Calculated properties

SevenNet-l3i5 (machine-learned potential) run on FeRh3Al2 in P4/mmm finished: elastic stiffness c44 = 64.18 GPa, Poisson's ratio (Voigt–Reuss–Hill average) = 0.346, isotropic aggregate VP = 4.630 km s⁻¹, transverse sound velocity vt of the polycrystalline aggregate = 2.247 km s⁻¹, elastic Debye temperature θD = 317.5 K